DFT results

2H-MoS2 (P63/mmc), H_i center, 2H polytype, at the measured lattice, charge +1, C3v symmetry, local vibrational mode: the 2nd highest of 2, a bend or wag of H across its bond to S, 2-fold degenerate | HSE06 | harmonic vibrational frequency: 562 1/cm
gaseous AsO2, name: arsenic dioxide | ωB97X-D3(BJ) | harmonic vibrational frequency of mode 1 of 3 (ascending order): 287 1/cm | harmonic vibrational frequency of mode 2 of 3 (ascending order): 892 1/cm | harmonic vibrational frequency of mode 3 of 3 (ascending order): 942 1/cm
hydrogen-terminated silicon (100)-(2×1) with one hydrogen atom at each end of every dimer, gain peak (mostly the antisymmetric deformation of CH3 bonded to Al) in the infrared difference spectrum (after less before, reacting groups only, field normal to the surface, 20 cm-1 line width) of the step Si-H* + AlMe3 → Si-AlMe2* + CH4, simulation cell of 1.2 nm² | r2SCAN+rVV10 (remark: the product may have lower forms) | harmonic frequency: 1423 1/cm
monoclinic HfO2 (P21/c), V_Hf–H_i pair, charge -3, C1 symmetry, local vibrational mode: the 2nd highest of 2, a bend or wag of H across its bond to O | r2SCAN | harmonic vibrational frequency: 1014 1/cm | harmonic wavenumber after ¹⁶O → ¹⁸O isotopic substitution of one oxygen atom 0.99 Å from the defect's hydrogen: 1011 1/cm